Computed values

We ran DFT-HSE06 on LuGa4N5 in I4/m and found that its calculated smallest direct gap is 2.971 eV. We ran DFT-r2SCAN on Sn$_{2}$Zn$_{3}$Te$_{5}$ in I-4m2 and found that its energy of formation is -0.26 eV per atom.